At the RPBE on rescaled r2SCAN geometries level, N in an interstitial position in CoSi (P2_13, no. 198) (NH3 and H2 partial pressures of 1 bar each, compound formation neglected) (remark: not checked against measurements) shows a log10 of the nitrogen solubility (atoms per host atom) at 100 °C of -47.7, a log10 of the nitrogen solubility (atoms per host atom) at 400 °C of -25.9 and a log10 of the nitrogen solubility (atoms per host atom) at 800 °C of -15.6.
At the r²SCAN level, B on Ga's site next to Li on Ga's site in wurtzite GaN (P63mc) (charge -2, C1 symmetry, local vibrational mode: the 2nd highest of 8 found about its light atoms) (remark: further local modes may be missing; may lie within the host's longitudinal optical band) shows a polar angle θ of the displacement relative to c (defect B) of 35 °.
At the LAK on r2SCAN geometries level, an O atom (bonded to 1 In and 2 Ga; 2.64 Å from the defect) at interstitial H (charge +1; as a hydroxyl; nearest metals Zn at 2.4 Å, Ga at 2.5 Å, Ga at 2.5 Å, In at 2.7 Å and In at 2.8 Å) in amorphous multicomponent oxide with In, Ga and Zn cations in a mole ratio of 1:4:1 (remark: such values missed their lab check; a learned potential made the glass) shows an oxygen-17 quadrupolar coupling C_Q of 5.15 MHz.
According to HSE06 at r2SCAN's lattice, a defect pair of a Si-for-Hf substitution and an O interstitial in polar orthorhombic HfO2 (Pca2_1, no. 29) (charge state 0, C1 symmetry) (remark: the structure may be metastable in r2SCAN) has an O–O bond length at the defect of 1.403 angstrom and a mean Si–O distance (defect Si to 2 O neighbours) of 1.754 angstrom.
According to optB88-vdW//rev-vdW-DF2, Al(dmap)I2 adsorbed on Al-terminated NiAl(100) (dmap: 1-dimethylamino-2-propoxide) (remark: the same calculation in rev-vdW-DF2 missed its lab check; some starts fell apart, so it may be short-lived) has an adsorption energy E_ads (negative = bound) of -3.07 eV and a ΔE_f relative to Al(s), CH4(g), H2O(g), NH3(g), HI(g) and H2(g) of -2.62 eV.
According to HSE, a Ga atom (bonded to 3 O at 1.85 to 1.88 Å and 1 N at 1.96 Å; bonded to the added N; 0.3 Å into the amorphous InGaZn4O7 from the interface) at an O vacancy with added N (charge +2; spin moment 1 μB; 0.6 Å into the amorphous HfO2 from the interface) in a stack of amorphous InGaZn4O7 with an amorphous HfO2 overlayer (remark: one small model of the interface; includes a wider rearrangement of the stack) has a ground-state Ga partial charge from intrinsic atomic orbitals of 0.88 e.
At the r2SCAN+rVV10 level, the reaction Sr-O + H2 → Sr-H + H-O of one molecule with one Sr-O bond in a-SrTiO3 (minimum over the sampled bonds of this type) (remark: barely checked against measurements; a learned potential made the glass; probably about 0.2 eV too low, to judge by coupled cluster on molecules; the search is unsure in glasses with a metal; reducing the cations instead may be far more favourable; the attacked bond doesn't fully break) shows a saddle-point energy (isolated molecule + pristine glass taken as zero) of 0.27 eV.
At the PBEsol ΔSCF on r2SCAN+rVV10 geometries level, an N atom (bonded to 2 C and Ti, and to Mo of the surface; one of 2 alike) of intact adsorbed Ti(NMe2)4 on Mo(110), with half a layer of O in threefold hollows (2×1) (coverage 0.89 per nm²) (remark: its lab check passed, but had no case like this; at best metastable, as a reacted form is lower) shows a BE(N 1s) relative to the Fermi edge with single-line experimental calibration of 398.01 eV.
At the r2SCAN+rVV10 level, zinc blende Al0.75Sc0.25N with Si on 4.17% of the cation sites and C on 4.17% of the anion sites (stress-free, one quasi-random Al34Sc12Si2C2N46 cell) (remark: not checked against measurements) shows a unit-cell dimension a of 4.489 angstrom.
At the GGA-PBEsol level, the band of the umbrella of CH3 bonded to N (mixed with the antisymmetric deformation of CH3 bonded to N; 7 modes per cell) at the reacting site after the step Mg-O-H* + Hf(NMe2)4 → Mg-O-Hf(NMe2)3* + HNMe2 (earlier: MgCp2 binds at O-H and loses Cp as CpH, then H2O replaces the grafted group's Cp with OH, releasing CpH) on α-cristobalite SiO2(101) slab bearing 4.9 single silanols (≡Si-OH) per square nanometer of surface (1.6 nm² surface cell) (remark: such values missed their lab check in r2SCAN+rVV10; the product may have lower forms) shows an intensity-weighted centroid of the harmonic frequencies of 1389 cm^-1.
At the HSE level, a C atom (bonded to 4 Si at 1.84 to 1.92 Å; 3.1 Å from the defect's centre; 1.9 Å into the 4H-SiC from the interface) at a C vacancy (charge +2; 3.7 Å into the 4H-SiC from the interface) in a stack of 4H-SiC(1-100)/SiO2 interface structure (remark: one small model of the interface) shows a ground-state C partial charge from intrinsic atomic orbitals of -1.07 e.
According to PBEsol ΔSCF on r2SCAN+rVV10 geometries, an N atom (in C8H21N2Si; bonded to 2 C and Si, and to Si of the surface) of reacted SiH2(NEt2)2 (split into C8H21N2Si (on N and Si) and H (on Si)) on bare β-Si3N4(0001) (coverage 0.67 per nm²) (remark: not checked against measurements; the surface is metastable, as it has a lower form; other products may be lower) has a N 1s ΔE_B vs. gas-phase BDEAS N bonded to 2 C and Si of 2.29 eV.
According to TASK on r2SCAN+rVV10 geometries, substitutionally doped 2H-WSe2 (P63/mmc, F on Se, site fraction 6.25%, N_F = 2.0×10²¹ cm⁻³) (3D bulk layered phase, charge-neutral ordered dopants, undoped r2SCAN+rVV10 cell, dopant site with only a mirror plane (m), no spin-orbit) (remark: not checked against measurements; another form is close in energy, and other methods may prefer it) has a net magnetic moment per dopant of 1 μ_B, a local magnetization on F of 0.04 μ_B and a magnetic moment on the atoms neighboring F of 0.95 μ_B.
According to RPBE, an ordered alloy formed by replacing 1 out of every 16 W atoms with Sn in W (Im-3m, no. 229) (neutral W15Sn supercell, space group Pm-3m, uniaxial tension along [100], transverse stresses relaxed) (remark: not checked against measurements; earlier instabilities weren't tested) has an ideal strength in tension (first peak of the true stress vs. strain curve) of 20.7 GPa, an engineering strain corresponding to the ideal tensile strength of 15 % and a Δσ_ideal/σ_ideal(pure host) of -24.5 %.
At the DD-r2SCAN level, C on O's site next to a vacancy of O in beta-Ga2O3 (C2/m) (on the O site with 3 Ga neighbours at a mean 1.91 Å and the O site with 4 Ga neighbours at a mean 2.01 Å, net spin 0 μB at charge 0 and 1 μB at charge -1) (remark: one charge is never the lowest (negative U); one vibration describes it poorly; from an extrapolated curve; such values missed their lab check) shows a Huang–Rhys factor S for relaxation in charge state -1 from the geometry of charge state 0 of 120.
According to optB88-vdW on rev-vdW-DF2 geometries, an ordered monolayer of the carboxylic acid C11H5F17O2 (R-COOH → RCOO* + ½ H2, R = 1H,1H,2H,2H-perfluorodecyl) on clean Pd(111) single-crystal surface (3.05 molecules/nm², 1 per cell) (remark: not checked against measurements; r2SCAN+rVV10's magnetism here may be an artefact) has an average reaction energy per adsorbate (uncoated surface and gas as reference, negative = favourable) of -1.51 eV.
At the RPBE on rescaled r2SCAN geometries level, an unsupported (110) film with a thickness of 0.78 nm, made of TaN (Fm-3m, no. 225) (5-atomic-layer-thick film) (remark: this method missed its lab check on elements' work functions) shows a WF of 3.96 eV.
At the r2SCAN+rVV10 level, one H2O molecule in a-La2Si2O7 (at rest in the lowest-energy site of one cell, centered 1.77 Å from the nearest atom of the pristine glass, shortest contact H–O 1.46 Å) (remark: a learned potential made the glass; bonds of the glass change; for the intact gas, which may also react with the glass; the energy may include a settling of the glass; a lower site may be missing) shows a highest harmonic frequency from the guest-only partial Hessian of 3060 cm^-1, a harmonic vibrational frequency of the guest's 2nd highest mode with the glass atoms frozen of 2480 cm^-1, a 3rd highest harmonic vibrational wavenumber of the guest in the rigid glass of 1540 cm^-1, a 4th highest harmonic frequency of the guest (host atoms fixed) of 1100 cm^-1, a 5th highest harmonic frequency of the guest (host atoms fixed) of 940 cm^-1 and a 6th highest harmonic frequency of the guest (host atoms fixed) of 860 cm^-1.
According to GGA-PBEsol, the band of the skeletal bend at CH bonded to two C and Ru (mixed with the antisymmetric Ru-C stretch of CH bonded to two C and Ru; the lower in wavenumber of 2 such; one mode per cell) at the reacting site after the step Si-H* + Ru(EtCp)(dmpd) → Si-Ru(EtCp)* + Hdmpd (dmpd = 2,4-dimethylpentadienyl) on H/Si(100)-(2×1) at 1 ML coverage (one H on each dimerized Si) (1.2 nm² surface cell) (remark: not checked against measurements; the product may have lower forms) has an integrated IR absorption intensity per cell, polarised along the surface normal of 0.8 km/mol.
According to HSE, a defect pair of an Al-for-Ti substitution and H in an interstitial position in rutile TiO2 (charge -1, spin 1/2, about C1 symmetry, nucleus: Ti with 6 O at 1.97 to 2.04 Å, with the most spin) (remark: hardly checked against measurements for such a metal; much of the isotropic part may be the PAW potential's error; the orbital term is left out, and may be large) has an isotropic hyperfine parameter a for ⁴⁷Ti of 29.7 MHz.
At the r²SCAN level, an O atom (bonded to 4 Zn; 2.55 Å from the defect) at an O vacancy with one H 2.7 Å away (charge -1; as H on metal; the missing O was bonded to 4 Zn; the metals nearest to the vacant site are Zn at 1.6 Å, Zn at 1.7 Å, Zn at 1.7 Å, Zn at 2.8 Å and Zn at 3.1 Å) in amorphous In-Zn oxide (In:Zn = 1:5) (remark: such values missed their lab check; a learned potential made the glass; metals trap two of the electrons, and in HSE06 such forms are almost never as stable as charge +1) shows an oxygen-17 quadrupolar coupling C_Q of 2.33 MHz and an EFG tensor asymmetry of 0.34.
At the harmonic transition-state theory on RPBE//rev-vdW-DF2 level, the surface step HCOOH* + F* → HCOO* + HF* on the (100) face of iridium shows a log10 of the backward rate constant in site⁻¹ s⁻¹ at 300 °C and unit coverages of 3.0.
According to r²SCAN, interfacial Fe in the Mo(110)/Ti-TiN(111) coincidence interface (Ti-terminated TiN) (interfacial solute density of one atom per 0.98 nm², 14:13 surface cells in coincidence at 0.8°, TiN side strained by 0.2% and -2.7%) (remark: not checked against measurements; an idealized interface, with no sites tried inside the TiN) has a free-surface segregation energy of a solute from a substitutional site in bulk Mo to the TiN fracture surface (negative if bound) of 0.32 eV.
According to HSE, Sb_{i} diffusion in α-quartz GeO2 (P3_121, no. 152) (path: the lowest for long-range travel along one line, charge +3) (remark: a rival form or path lies close; not checked against measurements) has a migration volume ΔV_m = ∂E_m/∂P of 4.2 Å3, a dE_m/dε for in-plane biaxial strain, (001) plane (ε > 0 in tension) of -29 meV/%, a minimum strain derivative of the migration barrier over orientations, uniaxial stress along [100] (tensile strain positive) of -19 meV/% and an upper limit over orientations of the slope of hopping barrier versus tensile strain, uniaxial loading along [100] of 2 meV/%.
According to PBEsol on rescaled r2SCAN geometries, the Rh_Cu-H_i pair in Cu (Fm-3m, no. 225) (supercell of 108 sites, pair distance 1.67 Å, 3 shared host neighbours, H with 3 neighbouring Cu) (remark: not checked against measurements) has an E_b (positive if bound) of -0.045 eV.
According to r2SCAN ΔSCF on r2SCAN+rVV10 geometries, a C atom (in C3H9Si; bonded to 3 H and Si; one of 3 alike) of reacted SiMe3Cl (split into C3H9Si (on O) and Cl (on La)) on hydroxyl-covered hexagonal La2O3(0001) bearing 10.0 OH groups per square nanometer (coverage = 0.83/nm2) (remark: its lab check passed, but had no case like this; one of several forms of this termination; the surface is metastable, as it has a lower form; other products may be lower; a little less sure, as it converged slowly) has an E_B(C 1s) (adsorbate-free surface E_vac = 0, calibrated to one experimental line) of 287.84 eV.
At the r2SCAN ΔSCF on HSE06 geometries level, an O atom (bonded to 3 Al at 1.74 to 1.91 Å; 3.6 Å from the defect's centre; 1.5 Å into the amorphous Al2O3 from the interface) at an O vacancy with added 2 F (charge 0; 0.2 Å into the amorphous Al2O3 from the interface) in a stack of amorphous SiO2 with an amorphous Al2O3 overlayer (remark: atoms' shifts narrowly missed their lab check; one small model of the interface) shows an O 1s BE shift vs. the same atom without the defect of -0.40 eV.
At the RPBE on rescaled r2SCAN geometries level, an unsupported (010) film with a thickness of 1.24 nm, made of TiSi2 (Fddd, no. 70) (ordered chlorine adatoms on the upper surface at 4.9 per nm², 18 atomic planes, both surfaces ending in silicon and cut 0.72 Å above the nearest underlying titanium plane, axes a, b, c in order of increasing length) shows a Fermi-level DOS normalized per conductor atom of 0.420 states/(eV atom).
At the ωB97X-D3(BJ) level, gaseous YEt2(OH)⁺ (doublet, rearranged, cation of: diethyl(hydroxo)yttrium) shows a q_Hirshfeld(Y) of 0.92 e and an unpaired spin population on yttrium from Hirshfeld analysis of 0.12.
At the PBEsol on HSE06 geometries level, a Ga dangling bond (backed by two As and one O) with Si in place of the Ga (charge 0; 0.2 Å into the In0.5Ga0.5As from the interface; nearest its centre are Si at 0.0 Å, O at 1.7 Å and As at 2.5 Å) in a stack of Al2O3 on cation-terminated In0.5Ga0.5As(001) (remark: atoms' shifts narrowly missed their lab check; one small model of the interface; the alloy is an ordered stand-in) shows an initial-state O 1s BE with the defect minus that without it, for one atom 4.3 Å from the defect center of 0.03 eV, an initial-state Al 2p BE with the defect minus that without it, for one atom 4.3 Å from the defect center of 0.08 eV and an initial-state In 3d BE with the defect minus that without it, for one atom 4.4 Å from the defect center of 0.01 eV.
According to r2SCAN-D4/SMD//B3LYP-D4, the aqueous-phase hydrolysis of the Si-O linkage by H3O⁺ in the Si(OSiH3)(OH)2-OSiH3 cluster representing SiO2 (cluster-continuum, 1 added explicit waters, etchant at 1 M, addition–elimination via an adduct) (remark: this method missed its lab check; with so few waters the separated reactants lie too high, so the etchant seems too reactive) has a relative Gibbs energy of the pre-reactive complex (25 °C, separated reactants as zero) of 23.8 kJ/mol, a Gibbs energy of the addition intermediate at 25 °C measured from the isolated reactants of 81.1 kJ/mol, a ΔG(separated reactants → TS2) for Si–O bond cleavage with transfer of hydrogen at 25 °C of 83.3 kJ/mol and a Gibbs energy ΔG of the post-reactive complex relative to the reactants at infinite separation (25 °C) of 50.7 kJ/mol.
According to r²SCAN, As on Al's site in wurtzite AlN (P63mc) (net spin 1 μB at charge -3 and 0 μB at charge -4) (remark: one charge is never the lowest (negative U); an unsure charge correction; one charge would lose its carrier to a band) has an offset ΔQ of the potential energy curve minima for charge states -3 and -4 of 1.72 amu^½ Å and a maximum ionic displacement between the -3 and -4 charge states of 0.21 angstrom.